According to HSE06-D3(BJ)//r²SCAN+rVV10, the reaction O-H* + O-Al(NMe2)2* → (O)2Al(NMe2)* + HNMe2 (later ligand exchange; following O-H* + Al(NMe2)3 → O-Al(NMe2)2* + HNMe2; the grafted Al is bonded to one O and one OH of the surface) on amorphous SiO<sub>2</sub> with a surface OH density of 4.1 nm⁻² (simulation cell of area 1.45 nm²) (remark: r2SCAN+rVV10 missed its lab check on barriers; may be largely strain; one patch of a glass that a learned potential made) has an activation barrier (from the start of the path) of 0.24 eV and a reverse barrier (from the adsorbed products) of 0.65 eV.